First-principles data

## RuF₂I₂ (#65)
DFT (LDA) results
remark: doubtful: it includes the strain energy of another functional's geometry
E_form: -1.21 eV per atom